Calculated properties

We ran HSE06//r2SCAN+rVV10 on the removal of one surface atom as CH2(g) on H-covered diamond(100) at 2.0 H atoms/nm², starting from the clean (2×1) symmetric-dimer surface (1.01 nm² supercell) (remark: not checked against measurements; an upper bound; r2SCAN+rVV10's magnetism here may be an artefact) and found that its removal energy of the most easily removed site found, with surface species providing any ligands is 10.73 eV.
We ran HSE06 on r2SCAN geometries on an O atom (bonded to 3 In and 1 Zn at 2.02 to 2.34 Å) in amorphous In-Ga-Zn oxide (In:Ga:Zn = 3:2:1) (defect-free, quenched sample 1) (remark: such values missed their lab check; a learned potential made the glass) and found that its ¹⁷O quadrupole coupling constant (C_Q) is 3.47 MHz.
When Pt at the Σ3 (112)[1-10] symmetric tilt grain boundary in bcc Mo (one solute atom per 0.73 nm²) is calculated with RPBE (remark: the same calculation in r2SCAN missed its lab check), the lowest segregation energy, referenced to a substitutional site in bulk Mo (negative values favour segregation) is -0.58 eV.
We ran RPBE on the Σ13 (111) twist grain boundary in fcc Rh (remark: not checked against measurements; the work of separation may be too high) and found that its separation work is 3.06 J m-2.
When the reaction O-[C3H9Si]* + Mo(NMe2)4 → O-Mo(NMe2)3* + [C3H9Si]NMe2 (Mo(NMe2)4 = tetrakis(dimethylamido)molybdenum) at a full inhibitor layer of (dimethylamino)trimethylsilane (bound by SiMe3(NMe2) + H* → SiC3H9* + C2H7N; 2.7 per nm²), less one molecule per cell, on amorphous Al2O3 with 7.2 OH per nm² (1.11 nm² cell) is calculated with r2SCAN+rVV10 (remark: not checked against measurements; one patch of a glass that a learned potential made; the separated products may be too high; the slab has a lower form), the energy of the separated products relative to the separated reactants is 0.21 eV.
When the surface reaction HCOOH_ads → COOH_ads + H_ads on single-crystal Cu(111) is calculated with RPBE//rev-vdW-DF2, the E_TS − E(gas-phase reactant) is 1.47 eV.
When the aqueous conversion of [Al(C6H6NO6)(H2O)2] (octahedral, singlet, ligand bound by 1 amine N and 3 carboxyl O) to [Al(C6H6NO6)(H2O)] (trigonal bipyramidal, singlet, ligand bound by 1 amine N and 3 carboxyl O) (balanced by liquid water; ligand, in any protonation state: nitrilotriacetate) is calculated with r2SCAN-D4/SMD//B3LYP-D4 with no outer waters (remark: not checked against measurements), the standard Gibbs energy change (ΔG°, 25 °C) is 19.9 kJ mol⁻¹.
We ran B2GP-PLYP-D3(BJ)//ωB97X-D3(BJ) on the gas-phase dissociative ionization e⁻ + SnO2 → SnO + O⁺ + 2 e⁻ (remark: not checked against measurements) and found that its minimum energy thermochemically required for the reaction at 0 K is 15.98 eV.